hybrid DFT (HSE06) predicts that AgCu2SbTe4 (I-42m) (remark: doubtful) has a calculated E_g (direct) of 0.366 eV. DFT (r2SCAN) predicts that AmS2 (P2_1/m) (remark: not the ground state) has a magnetic moment of 0.00 μ_B/atom. DFT (PBEsol) predicts that Cd2TaN3 (C2/m) (ε_[100] = +0.8%, uniaxial) (remark: doubtful) has an orientationally averaged effective hole mass (harmonic average) of 0.587 m₀. DFT (PBEsol) predicts that W3Se4 (P6_3/m) (at the lattice parameters of Nb3Se4) has a Hill-averaged shear modulus G_H of 26.75 GPa, a modulus of elasticity (Hill average) of 68.69 GPa, a C11 of 66.38 GPa, a C12 of 41.12 GPa, a C13 of 37.85 GPa and a C33 of 124.9 GPa. vdW-DF-cx gives Mg2Zn5STe6 (Cm) a conduction-band effective mass of 0.13 m₀. DFT (r2SCAN) predicts that SnHgZn2S4 (I-42m) (remark: doubtful: two programs disagree under PBEsol) has a conduction-band effective mass of 0.65 m₀. SCAN predicts that BaZrPd2Sb2 (P-3m1) (+1.5% isotropic strain within the (0001) plane) has a density of states within about 0.2 eV of the Fermi energy of 0.471 states/eV per atom. PET-OMat-S (machine-learned potential) predicts that MgZnGa (P6_3/mmc) has a B_0 of 49 GPa. hybrid DFT (HSE06) gives SrCa5Ir2O12 (P1) a maximum site-projected spin moment of 1.701 Bohr magnetons. HSE06+BSE predicts that CuCNTe (P6_3mc) has a 50th-percentile optical transition energy of 4.555 eV. DFT (PBEsol) predicts that TaV2MoO6 (R3) ((0001) in-plane biaxial strain of +1.6%, no out-of-plane cell relaxation) has a density of states within about 0.2 eV of the Fermi energy of 0.438 states/eV per atom, a degree of spin polarisation around E_F of 72.65 % and a maximum site-projected spin moment of 1.390 Bohr magnetons. r2SCAN+SOC gives TaMnIr2 (P4/mmm) (magnetic ordering: UUD) (remark: doubtful) an E − E(FM start) of 30.04 meV per Mn atom. HSEsol gives SiC (P-4m2) a density of states within about 0.2 eV of the Fermi energy of 0.174 states/eV per atom. MACE-MPA-0 (machine-learned potential) predicts that SbGaO2Se (P4mm) has a volume per atom of 17.0 Å³ per atom. PET-OMAD-S (machine-learned potential) predicts that Ba2Zn2Sn (C2/c) has a Hill-averaged shear modulus G_H of 15.01 GPa, a modulus of elasticity (Hill average) of 39.03 GPa, a ν_VRH of 0.300, a longitudinal wave velocity of the polycrystalline aggregate of 2.964 km s⁻¹, a v_t (polycrystal) of 1.584 km s⁻¹ and a Debye temperature from elastic constants of 171.3 K. AM05 predicts that Ti3IrN (Pm-3m) has a density of states within about 0.2 eV of the Fermi energy of 0.777 states/eV per atom. hybrid DFT (HSE06) predicts that VTaGe (I4/mmm) has a density of states within about 0.2 eV of the Fermi energy of 0.531 states/eV per atom. MACE-MPA-0 (machine-learned potential) gives Ce3LuTe2SeS (Pm) (remark: without LO-TO splitting) a highest phonon wavenumber at q = 0 (without LO–TO splitting) of 267 1/cm. vdW-DF3-opt2 predicts that InGaZnO4 (R3m) (+3% isotropic strain within the (11-20) plane) has an orientationally averaged effective hole mass (harmonic average) of 0.941 m₀. hybrid DFT (HSE06) predicts that antiperovskite Ca3SnO (P = 0.5 GPa) has a calculated E_g (direct) of 0.437 eV. hybrid DFT (HSE06) gives chalcopyrite ZnSnP2 (+2% isotropic strain within the (110) plane) a calculated bandgap of 1.40 eV. Experimentally, unstrained ZnSnP2 (I-42d) has a band gap of 1.66 eV. EAM (force field) gives Ti2Co3Mg2 (R3m) (remark: doubtful: it relaxed to a cell whose proportions differ from the given one's by over 8%) a B_0 of 106 GPa. DFT (r2SCAN) gives La6BiSbS6 (Cm) a heat of formation of -2.13 eV per atom. WC gives VMnFeIn (F-43m) (at the lattice parameters of VMnFeAl) a calculated bandgap of 0.00 eV.